{"compound": "WPtAg intermetallic", "space_group": "P4/nmm, no. 129", "system": "-1.2% biaxial strain in the (001) plane", "method": "EAM (force field)", "lowest optical phonon at the zone centre (negative if imaginary) [cm⁻¹]": 45.82}